Calculations on gaseous Ge(OAc)2 (name: bis(acetato)germanium) with ωB97X-D3(BJ) yield a center-to-ligand d_min(Ge–O) of 1.963 Å, a maximum Ge–O distance (central atom to ligand) of 2.228 Å, a smallest O–Ge–O bond angle of 62 deg and a widest O–Ge–O angle of 133 deg. Calculations on the Al vacancy on Al-terminated D022 Al3Ti(001) (ideal cut, lowest-energy termination) with r2SCAN (remark: this method missed its lab check on pure metals' adatoms) yield an E_m of 0.27 eV and a ΔE_f + ΔE_m for diffusive transport, stoichiometric crystal at 300 °C of 0.96 eV. Calculations on chlorine substituting for sulfur in a free-standing black-phosphorus-like puckered SnS monolayer with r²SCAN+rVV10 + SOC (remark: depends on the cell's size; a carrier spreads over the cell; one charge is never the lowest in HSE06 (negative U); such values missed their lab check) yield a (+1/0) thermodynamic transition level above the valence band edge of 1.50 eV, a (+1/0) thermodynamic transition level below the conduction band edge of 0.29 eV, a (+1/0) transition level referenced to vacuum of -3.46 eV, a (0/-1) thermodynamic transition level above the valence band edge of 1.61 eV, a (0/-1) thermodynamic transition level below the conduction band edge of 0.17 eV and a (0/-1) transition level referenced to vacuum of -3.35 eV. With LDA on r²SCAN geometries, we obtain for the extrinsic-type stacking fault on the (111) plane of cubic palladium (space group Fm-3m) (remark: not checked against measurements) a planar fault energy of 177 mJ/m². Calculations on one Ar atom in amorphous silicon oxycarbide with 9% C and no H (modelled as Si42C10O64) with transition-state theory on r²SCAN on r²SCAN+rVV10 geometries (remark: not checked against measurements; the glass is a bond-switching model; uncertain by an order of magnitude or more; a real film may be far more permeable; in some cells the top is approximate, as no saddle converged) yield a lg P at 200 °C (permeability P in mol/(m·s·Pa), dilute permeant, median over 5 cells) of -26.2, a lg P at 400 °C (permeability P in mol/(m·s·Pa), dilute permeant, median over 5 cells) of -22.6 and a lg P at 900 °C (permeability P in mol/(m·s·Pa), dilute permeant, median over 5 cells) of -18.9. With rev-vdW-DF2, we obtain for loss of one O atom from adsorbed CO2 to the surface, forming CO* and O*, on Si-terminated TaSi2(10-12) a breaking O-C bond distance at the TS of 1.89 Å, an abs(ν_imag) at the TS, rigid slab of 207 1/cm, a net adsorbate charge at the transition state from Bader analysis of -1.52 e and a ΔZPE‡ (forward) of -0.06 eV. Calculations on zirconium incorporated on the aluminum sublattice in w-aluminum nitride (net magnetization 0 μB (q = +1), 1 μB (q = 0)) with r2SCAN (remark: this method missed its lab check) yield a (+1/0) thermodynamic transition level above the valence band edge of 4.07 eV and a (+1/0) thermodynamic transition level below the conduction band edge of 0.84 eV. With HSE06 on r²SCAN geometries, we obtain for an O atom (bonded to 1 In, 1 Ga and 2 Zn; 3.39 Å from the defect) at an O vacancy (charge +2; the missing O was bonded to 1 In and 3 Zn; nearest metals Zn at 1.8 Å, Zn at 2.7 Å, In at 3.1 Å, Zn at 3.5 Å and Ga at 3.6 Å) in amorphous phase of In-Ga-Zn-O with 2:1:2 cation stoichiometry (remark: such values missed their lab check; a learned potential made the glass; includes a lasting rearrangement of the glass; the sign means little, as η is near 1) a C_Q(¹⁷O) of -2.81 MHz. Calculations on a surface Si atom (bonded to 3 Ge; 0.9 Å below the surface's top heavy atom) of Si0.5Ge0.5(100)-p(2×2) (clean, asymmetric-dimer model) with r²SCAN on r²SCAN+rVV10 geometries (remark: one random arrangement of the alloy) yield a ground-state Bader charge of Si of 0.24 e. With r2SCAN, we obtain for a boron interstitial in alpha-gallium(III) nitride (in the energetically most favorable arrangement on its migration route) (remark: a rival form or path lies close; not checked against measurements) a lowest eigenvalue of the elastic dipole tensor in charge state +3, with the Fermi level at the VBM (positive for lattice expansion) of 14.1 eV, a second-largest principal value of the elastic dipole tensor P_ij at q = +3 with the Fermi level at the valence band edge (positive sign for expansion) of 17.5 eV and a highest elastic dipole principal value for the defect with charge +3, Fermi level at the top of the valence band (expansion positive) of 17.5 eV. With r²SCAN with semicore states, we obtain for a Ga atom (bonded to 5 O at 1.91 to 2.14 Å) in a-InGaZnO4 obtained at a quenching rate of 3 K ps⁻¹ (pristine, quenched model 3) (remark: such values missed their lab check; a learned potential made the glass) a ⁷¹Ga C_Q of -21.6 MHz. Calculations on the reaction H2O + GeF(SiH3)3 → GeF(OH)(SiH3)2 + SiH4 in aqueous solution (1 M undissociated species in pure water, implicit solvent only) with r²SCAN-D4/SMD//B3LYP-D4 (remark: checked against only a few measurements) yield a reaction free energy at 25 °C of -22.1 kJ mol⁻¹. Calculations on the reaction GeH4(g) → GeH3* + H* (dissociative adsorption) at the two atoms of the upper terrace's last dimer (bare Si and bare Si) on otherwise H-covered Si(001)-2×1 with rebonded SB steps (4.73 nm² cell) with transition-state theory on HSE06-D3(BJ)//r²SCAN+rVV10 (remark: r2SCAN+rVV10 missed its lab check on barriers) yield a log10 of the reaction rate per free site in s⁻¹ from the gas at 1 Torr and 400 °C of 2.7, a log10 of the reaction rate per free site in s⁻¹ from the gas at 1 Torr and 600 °C of 2.8, a log10 of the reaction rate per free site in s⁻¹ from the gas at 1 Torr and 800 °C of 2.9, a log10 of the reaction rate per free site in s⁻¹ from the gas at 1 Torr and 1000 °C of 3.0, a lg(k/s⁻¹), adsorbed state → TS, at 400 °C of 10.3 and a lg(k/s⁻¹), adsorbed state → TS, at 600 °C of 10.7. With r²SCAN-D4//ωB97X-D3(BJ), we obtain for the gas-phase ion-pair formation e⁻ + InCl2(StBu) → InCl2⁻ + StBu⁺ (rearranged) + e⁻ (remark: not checked against measurements) a 0 K thermochemical threshold energy of 5.82 eV. With r²SCAN+rVV10, we obtain for the reaction O-Hf(NEtMe)3* + NH3 → O-Hf(NH2)(NEtMe)2* + HNEtMe (co-reactant's ligand exchange; following O-H* + Hf(NEtMe)4 → O-Hf(NEtMe)3* + HNEtMe; the grafted Hf is bonded to one O and one OH of the surface) on α-cristobalite SiO2(101) with 4.9 single silanols per nm² (1.63 nm² cell) (remark: other bonds change too) a R(H-N) in the transition-state geometry, new bond of 1.28 Å, a R(Hf-N) in the transition-state geometry, new bond of 2.30 Å, a TS bond length of the N–H bond that is cleaved of 1.34 Å, a TS bond length of the Hf–N bond that is cleaved of 2.24 Å and a lower bound on the magnitude of the imaginary frequency at the transition state of 1312 1/cm. Calculations on the gas-phase reaction SnMe3(OtBu) → SnMe3(OH) + Me2C=CH2 with transition-state theory on CCSD(T)//PBE0-D3(BJ) (remark: not checked against measurements) yield a log10[k∞(200 °C)/s⁻¹] of -14.3, a log10[k∞(300 °C)/s⁻¹] of -9.4 and a log10[k∞(400 °C)/s⁻¹] of -5.9. Calculations on an N atom (in C8H25HfN4; bonded to 2 C and Hf, and to Hf of the surface) of reacted Hf(NMe2)4 (turned into C8H25HfN4 (with H from the slab, on Hf and O)) on amorphous HfO2 surface with OH at an areal density of 6.7 nm⁻² (θ = 0.84 nm⁻²) with PBEsol ΔSCF on r²SCAN+rVV10 geometries (remark: its lab check passed, but had no case like this; one small patch, and a learned potential made the glass; other products may be lower) yield an E_B(N 1s) (adsorbate-free surface E_vac = 0, calibrated to one experimental line) of 402.54 eV. Calculations on aqueous-phase Ge–O bond scission by F⁻ in the Ge(OH)2F-OSiH3 model cluster for the oxide of SiGe (1 M etchant, 3 more waters treated explicitly, associative channel) with LC-ωPBE-D3(BJ)/SMD//B3LYP-D4 (remark: this method missed its lab check; the change with temperature is unreliable) yield a decadic logarithm of the Eyring–Polanyi rate per bond in s⁻¹ at 80 °C with etchant at 1 mol dm⁻³ of 4.5. Calculations on a Zn atom (bonded to 4 O at 1.88 to 2.14 Å) in amorphous phase of In-Ga-Zn-O with 1:1:2 cation stoichiometry (pristine, quenched model 2) with LAK on r²SCAN geometries (remark: such values missed their lab check; a learned potential made the glass; the sign means little, as η is near 1) yield a C_Q(⁶⁷Zn) of 25.4 MHz. With PBEsol (partly with r²SCAN force constants) + T-matrix and Boltzmann transport, we obtain for tellurium incorporated on the carbon sublattice in 4H-silicon carbide (4H, C(k) site, neutral charge state, defect concentration 1×10²⁰ cm⁻³) (remark: the same calculation in r2SCAN missed its lab check; from a small supercell, whose images affect the defect strongly) an average phonon-defect scattering rate at 2 THz due to force-constant changes only of 0.19 ns⁻¹, an average phonon-defect scattering rate at 3 THz due to force-constant changes only of 1.4 ns⁻¹, an average phonon-defect scattering rate at 4 THz due to force-constant changes only of 50 ns⁻¹, an average phonon-defect scattering rate at 6 THz due to force-constant changes only of 44 ns⁻¹, an average phonon-defect scattering rate at 8 THz due to force-constant changes only of 130 ns⁻¹ and an average phonon-defect scattering rate at 12 THz due to force-constant changes only of 120 ns⁻¹. With r2SCAN, we obtain for wurtzite GaN containing 8.33 at.% boron relative to total cations (relaxed lattice parameters and positions (zero stress), one Ga44B4N48 SQS, no configurational averaging) (remark: not checked against measurements) a lattice parameter a of 3.132 Å and a unit-cell dimension along the c axis of 5.103 Å. Calculations on polar orthorhombic (Pca21) ZrO2 with Ge on 6.25% of the cation sites (clamped to the polar phase's (001) plane at +2% biaxial strain, in its own lowest orientation, one quasi-random Zr30Ge2O64 cell) with PBEsol (remark: not checked against measurements) yield a shortest axis of the pseudocubic unit cell of 4.975 Å, an intermediate pseudocubic lattice constant of 5.133 Å and a length of the longest pseudocubic cell edge of 5.385 Å. With rev-vdW-DF2, we obtain for HCN adsorbed on Si/Ti-terminated Ti5Si3(0001) (remark: the program warned about an electronic state) a shortest adsorbate-to-substrate C–Si bond distance of 1.98 Å, a shortest adsorbate-to-substrate C–Ti bond distance of 2.21 Å, a shortest adsorbate-to-substrate N–Ti bond distance of 1.91 Å, an adsorbate C–H bond length of 1.10 Å and an adsorbate C–N bond length of 1.38 Å. Calculations on a C atom (bonded to 4 Si at 1.85 to 1.88 Å; 4.0 Å into the 4H-SiC from the interface at the Si face (0001) of 4H-SiC) in a stack of SiO2/4H-SiC structure with polar interfaces with HSE06 ΔSCF (remark: atoms' shifts narrowly missed their lab check; one small model of the interface) yield a C 1s core-level shift with respect to the mean binding energy in the 4H-SiC interior of -0.30 eV. With optB88-vdW//rev-vdW-DF2, we obtain for the bond scission CH3CH2OH(a) → CH2CH2OH(a) + H(a) on Ru(0001) with an ethylbenzene adlayer of 1.3 molecules/nm² (1.59 nm² cell, PhEt: ethylbenzene) (remark: the same calculation in rev-vdW-DF2 missed its lab check on clean surfaces' barriers; any barrier to entering the layer is left out) an apparent activation energy relative to the gas-phase reactant of 0.16 eV. With LDA, we obtain for perovskite SrTiO3 with 1 Y for Sr and 1 Al for Ti in 8 formula units (one quasi-random cell, stress-free, space group P1, pseudocubic axes a ≤ b ≤ c, single domain at 0 K and fixed strain) (remark: the same calculation in r2SCAN+rVV10 missed its lab check; the cell is polar, so this may be a frozen ferroelectric's response; omits the quantum motion that keeps real SrTiO3 non-polar) a minimum principal static relative permittivity of 86.4, an intermediate principal value of the static permittivity tensor of 102 and a largest eigenvalue of the static dielectric tensor of 149. Calculations on the gas-phase dissociative electron attachment e⁻ + SiCl4(NHMe2) → SiCl3(NHMe2)⁻ (as loosely held pieces) + Cl with PBE0-D3(BJ)//ωB97X-D3(BJ) (remark: not checked against measurements) yield a 0 K thermochemical threshold energy of 1.55 eV. With ωB97X-D3(BJ), we obtain for gaseous W(SiMe3)F5⁻ (doublet, anion of: pentafluoro(trimethylsilyl)tungsten) a zero-point energy E_ZP of 3.319 eV. With LAK + Boltzmann transport, we obtain for Si-terminated fluorite CoSi2(210) with a flat, clean surface ((1×1) surface cell) (remark: the same calculation in r2SCAN missed its lab check on pure metals) a diffuse scattering fraction 1 - p (0 for specular scattering) of 0.793, a (ρ_film − ρ_0)·t/2 for a thick film with two identical surfaces, averaged over current directions of 13.65 μΩ cm nm, a surface-scattering contribution to the resistivity–thickness product per surface, thick-film limit, current along [001] of 10.40 μΩ cm nm, a surface-scattering contribution to the resistivity–thickness product per surface, thick-film limit, current along [1-20] of 16.92 μΩ cm nm, a pre-relaxation diffuseness 1 - p of electron scattering (0 if perfectly specular) of 0.769 and an excess resistivity × film thickness per surface, thick-film limit, assuming completely diffuse surface scattering of 17.20 μΩ cm nm. Calculations on an O atom (bonded to 2 In, 1 Ga and 1 Zn; 3.27 Å from the defect) at an O vacancy holding two H (charge +2; as one H on metal and a hydroxyl; the missing O was bonded to 2 In and 1 Ga; nearest metals Ga at 1.7 Å, In at 2.1 Å, Zn at 3.2 Å, In at 3.3 Å and Zn at 3.4 Å) in amorphous phase of In-Ga-Zn-O with 5:1:6 cation stoichiometry with r2SCAN (remark: such values missed their lab check; a learned potential made the glass) yield a C_Q(¹⁷O) of 3.79 MHz and an asymmetry η_Q of the quadrupole coupling tensor of 0.64. Calculations on O3 on fluorinated β-phase Ga2O3(010) with terminal and bridging F densities of 2.9 and 8.7 nm⁻² (molecularly adsorbed at 0.73 per nm²) with r²SCAN+rVV10 (remark: the surface is metastable, as it has a lower form) yield a surface preparation energy (distortion to the adsorption geometry) of 0.18 eV, an adsorbate distortion energy of 0.08 eV, a ΔE_int of the deformed adsorbate and slab of -1.11 eV, a non-local dispersion part of the adsorption energy of -0.16 eV, a ΔZPE of adsorption of 0.05 eV and a highest adsorbate harmonic frequency of 1363 1/cm. With r²SCAN+rVV10//rev-vdW-DF2, we obtain for CHNH(ads) → HCN(ads) + H(ads) on Ni-terminated δ-Ni2Si(100) (axes b < a < c) (remark: not checked against measurements) a surface reaction energy ΔE, each adsorbate in its own cell of 0.41 eV.